Computed values

[r2SCAN+rVV10] non-crystalline HfO₂ with 6.7 F atoms per square nanometre, ligand transfer F* + AlCl2(CH3) → Cl* + AlFCl(CH3), which hands Cl to a top Hf atom (originally bonded to 5 F and 1 O), 1.19 nm² cell (remark: one patch of a glass that a learned potential made; the surface is metastable, as it has a lower form): ZPE correction to E_a (from the adsorbed state) = 0.00 eV, ΔZPE‡ (separated reactants → TS) = 0.05 eV, ZPE contribution to the adsorption energy of the unreacted adsorbed state = 0.05 eV, ΔZPE of reaction (separated reactants → separated products) = 0.00 eV
[DFT (PBEsol)] layered hexagonal (held flat) AlN with Mg on 25% of the cation sites and Ta on 12.5% of the cation sites, clamped to the wurtzite phase's (0001) plane at +3% biaxial strain, one quasi-random Al30Mg12Ta6N48 cell (remark: not checked against measurements): relative energy with respect to the wurtzite film = 28.9 meV per formula unit
[RPBE//r2SCAN+rVV10] clean GaN(10-10), reaction NH3(g) → NH2* + H* (dissociative adsorption; NH2 goes to the Ga atom and H to the N atom) at two bonded surface atoms (bare Ga and bare N), 1.32 nm² cell (remark: not checked against measurements; a state may be no true minimum): energy of reaction, from isolated reactants to product = -1.37 eV
[LAK on r2SCAN geometries] amorphous In-Ga-Zn oxide (In:Ga:Zn = 3:1:2), O atom (bonded to 4 In and 1 Zn at 2.11 to 2.49 Å), defect-free, quenched sample 6 (remark: such values missed their lab check; a learned potential made the glass; the sign means little, as η is near 1): ¹⁷O QCC (C_Q) = -1.96 MHz
[DFT-LDA] Pca2₁ Hf₀.₅Zr₀.₅O₂, stress-free, one quasi-random Hf16Zr16O64 cell: average clamped static dielectric constant = 22.7, static relative permittivity ε_r along the long axis a at constant strain = 20.1, static dielectric tensor component ε_22 at constant strain = 25.1, static k value along the polar c axis at fixed strain = 23.0
[PBEsol + transition-state theory with r2SCAN vibrations] Ta2Si (I4/mcm), stoichiometric crystal (remark: the same calculation in r2SCAN missed its lab check on diffusion in compounds; a lower path may exist): E_a(Ta, ⊥ c, 300 °C) for net transport, non-tracer = 5.79 eV, log10 of the mass-transport (not tracer) diffusion coefficient of Ta in cm²/s at 100 °C in the basal plane = -79.3, log10 of the mass-transport (not tracer) diffusion coefficient of Ta in cm²/s at 300 °C in the basal plane = -52.0, log10 of the mass-transport (not tracer) diffusion coefficient of Ta in cm²/s at 400 °C in the basal plane = -44.5
[LC-ωPBE-D3(BJ)/SMD//B3LYP-D4] aqueous cleavage of the Si-O bond of Si(OH)2-O in the ring Si(OH)2O(SiH2O)4 (a cluster model of SiO2) by HF with H3O⁺, 3 further explicit waters, etchant at 1 mol/L, its parts already together, associative path (remark: this method missed its lab check): ΔG(separated reactants → adduct IM3) at 25 °C = 36.2 kJ mol⁻¹, TS4 Gibbs energy ΔG referenced to the separate reactants at 25 °C (Si–O bond rupture) = 52.6 kJ mol⁻¹, Gibbs free energy of the product complex relative to the separated reactants at 25 °C = 13.8 kJ mol⁻¹
[r2SCAN meta-GGA] non-defect O atom near the interface of a-In₃GaZn₂O₈ with an a-HfO₂ overlayer, 0.1 Å into the amorphous HfO2 from interface 2, total charge +1, reaction: O-H → H on another O, sought towards the channel's middle (remark: one path at one site in one model; may include a change elsewhere in the stack; not checked against measurements): E_a (forward) = 0.35 eV, activation energy of the reverse reaction = 0.91 eV, ΔE = E_final − E_initial = -0.55 eV
[optB88-vdW//rev-vdW-DF2] CH₂CHCH₂ overlayer on CoAl(110) with both Al and Co exposed, 0.91 nm² cell (remark: not checked against measurements): average formation energy per adsorbed species at 1.1 per square nanometre, relative to CH₄ and H₂ in the gas phase = 2.03 eV, average formation energy per adsorbed species at 2.2 per square nanometre, relative to CH₄ and H₂ in the gas phase = 2.02 eV, average formation energy per adsorbed species at 3.3 per square nanometre, relative to CH₄ and H₂ in the gas phase = 2.07 eV, average formation energy per adsorbed species at 4.4 per square nanometre, relative to CH₄ and H₂ in the gas phase = 2.10 eV, average formation energy per adsorbed species at 6.6 per square nanometre, relative to CH₄ and H₂ in the gas phase = 3.00 eV
[scalar-relativistic r2SCAN] isolated neutral S–Sb atom pair, lowest electronic state found, spin-unrestricted: ⟨S²⟩ at 2 Å = 0.76, ⟨S²⟩ at 2.2 Å = 0.76
[rev-vdW-DF2//r2SCAN+rVV10] EtSH adsorbed on bare In0.5Ga0.5As(110), coverage 0.69 per nm², intact (remark: the same calculation in r2SCAN+rVV10 missed its lab check; the alloy is an ordered stand-in): adsorption energy E_ads (negative = exothermic) = -0.87 eV
[HSE06 hybrid DFT] oxygen vacancy (V_O) in amorphous gallium zinc oxide with Ga:Zn = 5:1, 174-atom sample no. 6, Fermi level at the conduction band minimum, against ½O2 (remark: a learned potential made the glass; not checked against measurements): lowest defect formation energy over all sites, charge state +2 = 3.51 eV, lowest defect formation energy over all sites, charge state 0 = 2.76 eV
[DD-PBE0 + transition-state theory with r2SCAN prefactors] amorphous InGaZnO₄ with an O vacancy, quenched at a rate of 270 K/ps, 168-atom sample no. 4 (remark: a learned potential made the glass; not checked against measurements; corrected for the glass's own relaxation): lg(D / cm² s⁻¹) at 100 °C, Fermi level at E_C, with trapping at charge 0 = -26.1, lg(D / cm² s⁻¹) at 200 °C, Fermi level at E_C, with trapping at charge 0 = -20.9, lg(D / cm² s⁻¹) at 300 °C, Fermi level at E_C, with trapping at charge 0 = -17.6, lg(D / cm² s⁻¹) at 400 °C, Fermi level at E_C, with trapping at charge 0 = -15.2
[r2SCAN ΔSCF on r2SCAN+rVV10 geometries] Mo(110)-(2×1)-O (θ = 1/2, 3-fold hollow sites), C atom (bonded to 3 H and C; 3.8 Å above the adsorbate-free surface's top heavy atom) of intact adsorbed acetylacetone (enol), coverage 0.89 per nm² (remark: its lab check passed, but had no case like this; at best metastable, as a reacted form is lower; the hole is probably overscreened in this small cell): E_B(C 1s) (E_F = 0, calibrated to one experimental line) = 285.66 eV
[binary-encounter-Bethe (BEB) theory on Hartree-Fock orbitals with an ωB97M-V threshold] gaseous IrHF3, name: trifluorohydridoiridium (remark: not checked against measurements; its ionization threshold is unsure; Hartree-Fock's electronic state may differ from DFT's): electron-impact TICS at 12 eV = 0.0296 Å², electron-impact TICS at 15 eV = 0.180 Å², electron-impact TICS at 20 eV = 1.03 Å², electron-impact TICS at 30 eV = 3.48 Å², electron-impact TICS at 50 eV = 6.03 Å², electron-impact TICS at 70 eV = 7.07 Å²
[r2SCAN+rVV10] amorphous SiO₂ with 4.1×10¹⁴ OH/cm², reaction Mo(CO)6 → Mo(CO)5* + CO at a full inhibitor layer of trimethoxy(propyl)silane (bound by Si(nPr)(OMe)3 + H* → SiC5H13O2* + CH4O; 2.8 per nm²), less one molecule per cell,, 1.45 nm² cell (remark: one patch of a glass that a learned potential made; the slab has a lower form): interatomic distance between the reacting molybdenum and oxygen atoms at the transition state = 2.71 Å, interatomic distance between the reacting molybdenum and carbon atoms at the transition state = 2.80 Å